Simulation summary

We ran HSE06 on the (110) surface of Hf2TaNi (P4/mmm) (11.0 Å film) (remark: doubtful: it includes the strain energy of another functional's geometry) and found that its surface energy per unit area is 1.95 J/m². We ran PET-OMat-S (machine-learned potential) on SrPdCuAsSb (P4/nmm) and found that its atomic volume is 21.4 A^3/atom. When Ag2Al (C2/c) is calculated with PET-MAD-S 1.6 (machine-learned potential), the atomic volume is 16.4 A^3/atom. We ran r2SCAN on a neutral vacancy on the copper sublattice (site 1 of 3) in Sr₂LaCu₉ (C2/m) (periodic cell with 36 atoms) and found that its density of states N(E) averaged over approximately E_F ± 0.4 eV is 0.521 states/eV per atom. We ran r2SCAN on carbon substituting for sulfur (4-fold site) in AgAlS₂ (P3m1) (1 in every 18 substituted) (remark: doubtful) and found that its maximum site-projected spin moment is 0.699 Bohr magnetons. We ran HSE06 on a neutral vacancy on the strontium sublattice in SrPt₄Ga₂ (P4₂/mnm) (periodic cell with 28 atoms) and found that its density of states N(E) averaged over approximately E_F ± 0.4 eV is 0.291 states/eV per atom. When aluminum substituting for chromium in Cr₂MoVN₄ (P-6m2) (doped with 12.5% aluminum) is calculated with LDA, the density of states N(E) averaged over approximately E_F ± 0.4 eV is 0.590 states/eV per atom, the spin polarization ratio near the Fermi energy is -0.95 %, the net spin magnetic moment per cell is 0.609 Bohr magnetons and the maximum site-projected spin moment is 0.171 Bohr magnetons. When a sheet of Hf2S3Te (C2/m) (1 layer) is calculated with HISS+SOC, the calculated bandgap is 0.75 eV. We ran HSE06 on bromine substituting for boron (site 1 of 2) in rhombohedral MoB₂ (1 in every 16 substituted) and found that its density of states N(E) averaged over approximately E_F ± 0.4 eV is 0.199 states/eV per atom. We ran HSE06 on a (110) slab of NbWMo (thickness ≈ 8 Å, indexed as {10-10} in the underlying hexagonal cell, Co substituted for the outermost W) and found that its calculated bandgap is 0.00 eV. We ran rMS-RPBEl on the ScHfCuGa (110) surface (F-43m) (thickness t = 9.2 Å) and found that its density of states N(E) averaged over approximately E_F ± 0.2 eV is 0.892 states/eV per atom and its maximum site-projected spin moment is 0.000 Bohr magnetons. We ran HSE06 on a neutral vacancy on the nickel sublattice (site 2 of 3) in Y₂Ni₄Ga₃Si (P-4m2) (30-atom supercell, elemental reference states) (remark: doubtful: it includes the strain energy of another functional's geometry) and found that its defect formation energy is 0.90 eV.